Calculated properties

formula & space group & case & theory & remark & result \\
\hline
O$_{6}$SnTi$_{2}$ & C2 & (001) in-plane biaxial strain of +2% & PBE0 & - & calculated band-gap energy 6.06 eV \\
orthorhombic P$_{2}$W & - & uniaxial strain ∥ [100]: +2.4%, transverse dimensions constant & DFT (LDA) & doubtful & strain energy 8.547 meV/atom \\